Computed values

- RuAl (space group Pm-3m, cubic), kink in the step along [1-11] on the (110) surface, ideal (1×1) termination, via the high-index (6 5 -2) face with a kink every 8.6 Å and 8.0-Å-wide terraces, the kink whose Al count falls 0.5 below that of the crystal and its terraces: PBEsol (remark: may include a rearrangement that the flat terrace's cell can't make) relaxation-induced lowering of the kink energy εk 278 meV